bare Mo(110) versus α-cristobalite SiO2(101) with 4.9 single silanols per nm², initial uptake of MoOCl4 with no inhibitor, at 10 Pa precursor by transition-state theory on optB88-vdW//r2SCAN+rVV10 (no better than guessing on published processes) (remark: r2SCAN+rVV10 missed its lab check on sticking probabilities; first steps on ideal surfaces, not a film's selectivity; this approach missed its lab check on selectivity; uptake on Mo(110) may be too high; uptake on hydroxylated cristobalite may be too low) → log10 of the uptake rate on Mo(110) over that on hydroxylated cristobalite (550 °C) 2.9